{"formula": "Ag6ZnGa", "sg": "P4/mmm", "xc": "HSE12", "density of electronic states g(E) within roughly 0.4 eV on either side of the Fermi level [states/eV per atom]": 0.231}
{"formula": "Hf3Ni4As4", "sg": "Fmm2", "case": "neutral hafnium vacancy (site 1 of 2), 33-atom host supercell", "xc": "LAK", "net μ_spin per cell [μB]": 2.022, "largest local spin magnetic moment μ_spin [μB]": 0.559}
{"formula": "ZrTa2Al4", "sg": "I4/mmm", "case": "neutral Al-on-Zr antisite, 28-atom cell", "xc": "OFR2", "density of electronic states g(E) within roughly 0.4 eV on either side of the Fermi level [states/eV per atom]": 0.439}
{"formula": "ScPd2Zn3", "sg": "P6/mmm", "case": "gold at the zinc position, 1 out of 18", "xc": "BEEF-vdW", "density of electronic states g(E) within roughly 0.4 eV on either side of the Fermi level [states/eV per atom]": 0.550}
{"formula": "ordered InP0.125As0.75Sb0.125", "sg": "Pmm2", "case": "neutral indium vacancy (next to 2 As, 1 P and 1 Sb), pure-element reservoirs, 32-atom supercell", "xc": "BLYP", "remark": "doubtful: it includes the strain energy of another functional's geometry", "E_form [eV]": 1.37}
{"formula": "CuSnSbSe3", "sg": "P21/m", "xc": "HSE06", "theoretical Eg^dir [eV]": 0.854}
{"formula": "Mn6Co5Ni", "sg": "Immm", "xc": "r²SCAN", "density of electronic states g(E) within roughly 0.4 eV on either side of the Fermi level [states/eV per atom]": 0.703, "spin polarisation near the Fermi level [%]": 70.10, "largest local spin magnetic moment μ_spin [μB]": 3.225}
{"formula": "Hf2TaTe6", "sg": "C2/m", "xc": "r2SCAN+D3(BJ)", "density of electronic states g(E) within roughly 0.4 eV on either side of the Fermi level [states/eV per atom]": 0.418}
{"formula": "Ca2Y3S6", "sg": "C2/m", "case": "neutral xenon at an interstitial site, 33-atom host supercell", "xc": "r²SCAN", "density of electronic states g(E) within roughly 0.4 eV on either side of the Fermi level [states/eV per atom]": 0.228}
{"formula": "NbIrCo2", "sg": "P4/mmm", "case": "neutral Co vacancy, 32-atom cell, from the pure elements", "xc": "BLYP", "remark": "doubtful: it includes the strain energy of another functional's geometry", "E_form [eV]": 1.34}
{"formula": "Y4Co4Ga (010)", "sg": "C2/m", "case": "6.0 Å thick", "xc": "MACE-MPA-0 (machine-learned potential)", "surface energy [J/m²]": 1.33}
{"formula": "wolframite-type NiMoO4", "case": "tantalum at the nickel position, 1 out of 4", "xc": "TM", "remark": "not the ground state; doubtful: it includes the strain energy of another functional's geometry", "ΔE_sub [eV]": -3.85}